Computed values

When monoclinic Fe2CoPtB2 (Cm, #8) is calculated with GGA-PBEsol, the ⟨d⟩ from the Pt site to its 15 NNs is 2.549 Å.